Simulation summary

We ran PBE on the (010) surface plane of orthorhombic AsPTa<sub>2</sub> (No. 44) (5.1-Å-thick slab) and found that its electron work function is 4.51 eV.

When a sheet of hexagonal SSeTa (No. 186) (4L) is calculated with PBE+D3(BJ) (remark: doubtful), the electron work function is 5.49 eV.

When the (10-10) surface plane of trigonal N<sub>3</sub>Sc<sub>2</sub>Y (No. 164) (11.3-Å-thick slab) is calculated with PBE, the electron work function is 3.60 eV.

We ran PBE on the (001) surface plane of monoclinic P<sub>2</sub>Pd (No. 15) (9.9-Å-thick slab) and found that its electron work function is 5.04 eV.

We ran LDA on the (001) surface of ZrSi2 (Cmcm) (3.7 Å film) and found that its electron work function is 4.40 eV. In experiments on ZrSi2 (Cmcm), the work function is 3.95 eV.

When the (110) surface plane of orthorhombic Fe<sub>2</sub>PdPt (No. 47) (8.8-Å-thick slab) is calculated with PBE, the electron work function is 4.86 eV.

When the (010) surface plane of monoclinic C<sub>2</sub>NbTa (No. 12) (6.3-Å-thick slab) is calculated with PBE, the electron work function is 4.09 eV.

We ran r2SCAN on the (100) surface of SnPb2Se2Te (Immm) (6.5 Å film) (remark: doubtful) and found that its electron work function is 4.18 eV.